DFT results

## Sr2Au3Si (space group R-3m)
optB88-vdW results
lowest optical phonon frequency at Γ (imaginary shown as negative): 29.45 cm⁻¹